Calculated properties

SnCl3 [R-3c] by G0W0 from r2SCAN -> G0W0 band narrowing at the Fermi level (r2SCAN starting point) -13 %, occupied band width W_occ (G0W0 starting from r²SCAN) 1.45 eV, quasiparticle residue Z_F at the Fermi surface in G₀W₀ starting from r2SCAN 0.59
CsBiO3 [Pm-3m] by G0W0 from r2SCAN -> G0W0 band narrowing at the Fermi level (r2SCAN starting point) 2 %, occupied band width W_occ (G0W0 starting from r²SCAN) 11.75 eV, quasiparticle residue Z_F at the Fermi surface in G₀W₀ starting from r2SCAN 0.50
Ba2PbInO6 [Fm-3m] by G0W0 from r2SCAN -> G0W0 band narrowing at the Fermi level (r2SCAN starting point) 3 %, occupied band width W_occ (G0W0 starting from r²SCAN) 5.77 eV, quasiparticle residue Z_F at the Fermi surface in G₀W₀ starting from r2SCAN 0.50
InGeTe2 [R-3m] by G0W0 from r2SCAN -> G0W0 band narrowing at the Fermi level (r2SCAN starting point) -2 %, occupied band width W_occ (G0W0 starting from r²SCAN) 6.39 eV, quasiparticle residue Z_F at the Fermi surface in G₀W₀ starting from r2SCAN 0.75
Ta3S2 [Aem2] by G0W0 from r2SCAN -> G0W0 band narrowing at the Fermi level (r2SCAN starting point) -5 %, occupied band width W_occ (G0W0 starting from r²SCAN) 7.52 eV, quasiparticle residue Z_F at the Fermi surface in G₀W₀ starting from r2SCAN 0.71
Ba2MgTaO6 [Fm-3m] by G0W0 from r2SCAN -> G0W0 band narrowing at the Fermi level (r2SCAN starting point) 5 %, occupied band width W_occ (G0W0 starting from r²SCAN) 5.50 eV, quasiparticle residue Z_F at the Fermi surface in G₀W₀ starting from r2SCAN 0.46
Rb3BaBi4O12 [P4/mmm] by G0W0 from r2SCAN -> G0W0 band narrowing at the Fermi level (r2SCAN starting point) -27 %, occupied band width W_occ (G0W0 starting from r²SCAN) 12.51 eV, quasiparticle residue Z_F at the Fermi surface in G₀W₀ starting from r2SCAN 0.62
Ba3Ta4O12 [Im-3m] by G0W0 from r2SCAN -> G0W0 band narrowing at the Fermi level (r2SCAN starting point) 3 %, occupied band width W_occ (G0W0 starting from r²SCAN) 0.71 eV, quasiparticle residue Z_F at the Fermi surface in G₀W₀ starting from r2SCAN 0.66
SrCaAlGeO6 [F-43m] by G0W0 from r2SCAN -> G0W0 band narrowing at the Fermi level (r2SCAN starting point) 12 %, occupied band width W_occ (G0W0 starting from r²SCAN) 7.31 eV, quasiparticle residue Z_F at the Fermi surface in G₀W₀ starting from r2SCAN 0.49
KBa3Ti2Ta2O12 [P-4m2] by G0W0 from r2SCAN -> G0W0 band narrowing at the Fermi level (r2SCAN starting point) 9 %, occupied band width W_occ (G0W0 starting from r²SCAN) 0.31 eV, quasiparticle residue Z_F at the Fermi surface in G₀W₀ starting from r2SCAN 0.55
Ca2TiNbO6 [P2_1/c] by G0W0 from r2SCAN -> G0W0 band narrowing at the Fermi level (r2SCAN starting point) 6 %, occupied band width W_occ (G0W0 starting from r²SCAN) 0.68 eV
Ba4Bi2Cd2O10(O2) [Amm2] by G0W0 from r2SCAN -> G0W0 band narrowing at the Fermi level (r2SCAN starting point) -16 %, occupied band width W_occ (G0W0 starting from r²SCAN) 8.79 eV, quasiparticle residue Z_F at the Fermi surface in G₀W₀ starting from r2SCAN 0.50
Hg4Sb2ONF12 [F-43m] by G0W0 from r2SCAN -> G0W0 band narrowing at the Fermi level (r2SCAN starting point) -9 %, occupied band width W_occ (G0W0 starting from r²SCAN) 1.99 eV, quasiparticle residue Z_F at the Fermi surface in G₀W₀ starting from r2SCAN 0.62
InSb2O6 [P-31m] by G0W0 from r2SCAN -> G0W0 band narrowing at the Fermi level (r2SCAN starting point) -6 %, occupied band width W_occ (G0W0 starting from r²SCAN) 3.49 eV, quasiparticle residue Z_F at the Fermi surface in G₀W₀ starting from r2SCAN 0.64
Ca4N2F [P4/mmm] by G0W0 from r2SCAN -> G0W0 band narrowing at the Fermi level (r2SCAN starting point) -6 %, occupied band width W_occ (G0W0 starting from r²SCAN) 3.07 eV, quasiparticle residue Z_F at the Fermi surface in G₀W₀ starting from r2SCAN 0.58
Ba2HgTaO6 [Fm-3m] by G0W0 from r2SCAN -> G0W0 band narrowing at the Fermi level (r2SCAN starting point) -10 %, occupied band width W_occ (G0W0 starting from r²SCAN) 4.61 eV, quasiparticle residue Z_F at the Fermi surface in G₀W₀ starting from r2SCAN 0.59
Sr2MgSnO6 [Fm-3m] by G0W0 from r2SCAN -> G0W0 band narrowing at the Fermi level (r2SCAN starting point) 12 %, occupied band width W_occ (G0W0 starting from r²SCAN) 5.38 eV, quasiparticle residue Z_F at the Fermi surface in G₀W₀ starting from r2SCAN 0.47
Ba2BiHgO6 [Fm-3m] by G0W0 from r2SCAN -> G0W0 band narrowing at the Fermi level (r2SCAN starting point) -17 %, occupied band width W_occ (G0W0 starting from r²SCAN) 7.08 eV, quasiparticle residue Z_F at the Fermi surface in G₀W₀ starting from r2SCAN 0.62
Ta4O7F5 [C2/m] by G0W0 from r2SCAN -> G0W0 band narrowing at the Fermi level (r2SCAN starting point) 0.00 %, occupied band width W_occ (G0W0 starting from r²SCAN) 0.40 eV, quasiparticle residue Z_F at the Fermi surface in G₀W₀ starting from r2SCAN 0.58
Ba2TiNbO6 [Fm-3m] by G0W0 from r2SCAN -> G0W0 band narrowing at the Fermi level (r2SCAN starting point) 6 %, occupied band width W_occ (G0W0 starting from r²SCAN) 0.53 eV, quasiparticle residue Z_F at the Fermi surface in G₀W₀ starting from r2SCAN 0.60
KBaBiNbO6 [F-43m] by G0W0 from r2SCAN -> G0W0 band narrowing at the Fermi level (r2SCAN starting point) -3 %, occupied band width W_occ (G0W0 starting from r²SCAN) 6.30 eV, quasiparticle residue Z_F at the Fermi surface in G₀W₀ starting from r2SCAN 0.60
Sr2ZnSbO6 [Fm-3m] by G0W0 from r2SCAN -> G0W0 band narrowing at the Fermi level (r2SCAN starting point) 10 %, occupied band width W_occ (G0W0 starting from r²SCAN) 6.42 eV, quasiparticle residue Z_F at the Fermi surface in G₀W₀ starting from r2SCAN 0.49